First-principles data

We ran r2SCAN+D4 on germanium disulfide (GeS$_2$) [P$\bar{3}$c1, No. 165] and found that its theoretical density is 3.63 g/cc and its ΔE vs. competing phases is 133 meV/atom. When GeS2 (orthorhombic, Fdd2) is measured, the density is 2.94 g/cm³ (287 K).

When Mg4Nb2O9 [P-3c1] is calculated with hybrid DFT (HSE06), the calculated direct band gap is 5.27 eV and the calculated band gap with SOC is 5.25 eV.

We ran DFT (r2SCAN) on SnGeTeS [P6$_3$mc, No. 186] and found that its heat of formation is -0.24 eV/atom.

When Ca$_2$Y$_4$O$_4$TeF$_6$ [I4/mmm, No. 139] is calculated with DFT (r2SCAN), the theoretical density is 4.80 g/cc, the ΔE vs. competing phases is 14 meV/atom and the cohesive energy is 6.26 eV/atom.

When Sr3CaSe4 [Cmmm] is calculated with the Wannier-Mott model (on r2SCAN's masses and permittivity) (remark: by the Wannier-Mott model), the calculated excitonic binding energy entering the optical bandgap is 0.12 eV.

When aluminum tantalate (AlTaO$_4$) [I4$_1$/a, No. 88] is calculated with DFT (r2SCAN), the heat of formation is -3.15 eV/atom.

We ran r2SCAN+U on MnHfO3 [R3c] (gap: HSE06, wavelength: 589, thickness: 500) and found that its calculated E$_P$ at the smallest direct gap is 0.46 eV.

When Mg$_5$Ni$_2$ZnSb$_2$Te$_4$ [R3m, No. 160] is calculated with RPBE, the hydrogen adsorption energy calculated with the RPBE functional is -0.57 eV.

When CsCu7 [P-3m1] is calculated with r2SCAN+rVV10, the heat of formation is 0.07 eV/atom.

When KNaBa$_4$C$_{12}$H$_7$ [P3m1, No. 156] is calculated with DFT (r2SCAN), the theoretical density is 3.40 g/cc, the ΔE vs. competing phases is 21 meV/atom, the cohesive energy is 5.00 eV/atom and the DOS at E$_F$ is 0.12 per eV per atom.

We ran r2SCAN+rVV10 on Cu$_2$CdSnTe$_3$S [Cm, No. 8] and found that its heat of formation is -0.29 eV/atom.

When Re5B6 [P63/mmc] is calculated with DFT (PBEsol), the total magnetic moment per atom is 0.00 μB/atom.